Formula, Symmetry, Case, Functional, Remark, Specific surface energy [J m⁻²]
In3Se, R-3m, "(11-20) surface, 7.8 Å film", rev-vdW-DF2, doubtful: it includes the strain energy of another functional's geometry, 0.44
SrAc2S2H4, I4/mmm, "(100) surface, 6.2 Å film", vdW-DF-cx, doubtful: it includes the strain energy of another functional's geometry, 1.13
(0 1 0)-oriented CaClCs2I3 surface, "Immm, orthorhombic", film thickness 15.1 Å, r2SCAN meta-GGA, -, 0.15
(1 0 0)-oriented Cu8Ge surface, "I4/mmm, tetragonal", film thickness 11.4 Å, r2SCAN meta-GGA, -, 1.62
(1 0 0)-oriented LaOSe2Te surface, "P4/nmm, tetragonal", film thickness 8.2 Å, BEEF-vdW, doubtful: it includes the strain energy of another functional's geometry, 0.59
(1 0 1)-oriented Au2NbZn3 surface, "P4/mmm, tetragonal", film thickness 11.1 Å, HISS, doubtful: it includes the strain energy of another functional's geometry, 1.41
Sr3MgIn, Cmcm, "(001) surface, 8.7 Å film", r2SCAN meta-GGA, -, 0.52
(1 0 0)-oriented AlGeSc surface, "Cmcm, orthorhombic", film thickness 9.8 Å, HSE06 hybrid DFT, doubtful: it includes the strain energy of another functional's geometry, 1.32
(1 0 0)-oriented Ni8PtV2 surface, "C2/m, monoclinic", film thickness 12.4 Å, SevenNet-l3i5 (machine-learned potential), -, 2.68
(1 0 0)-oriented BFeY surface, "P4/nmm, tetragonal", film thickness 8.8 Å, SevenNet-l3i5 (machine-learned potential), -, 1.50
magnesium zirconium trioxide (MgZrO3), "R-3, rhombohedral", "(11-20)-oriented surface, film thickness 10.7 Å", DFT (PBEsol), -, 1.58
(10-11)-oriented Ag2Cu2In surface, "R-3m, rhombohedral", film thickness 10.0 Å, DFT-LDA, doubtful: it includes the strain energy of another functional's geometry, 0.69
(0 0 1)-oriented layered perovskite dipotassium nickel tetrafluoride surface, -, film thickness 19.4 Å, PET-OMat-S (machine-learned potential), not the ground state, 0.19
BaAgBiSe3, P21/m, "(010) surface, 6.4 Å film", DFT (PBEsol), -, 0.57
Nb5Mo4, I4/mmm, "(110) surface, 6.8 Å film", DFT (PBEsol), -, 2.80
cerium monoxide (CeO), "Fm-3m, cubic", "(0 0 1)-oriented surface, film thickness 12.3 Å", SCAN+rVV10, -, 1.40